DFT results

| Formula | Space group | Theory | Energy of mixing from Na2InSbI6 and Na2InSbBr6 in the R3 structure [meV/atom] |
|---|---|---|---|
| Na₂InSbIBr₅ | P1, no. 1 | LDA | 1.990 |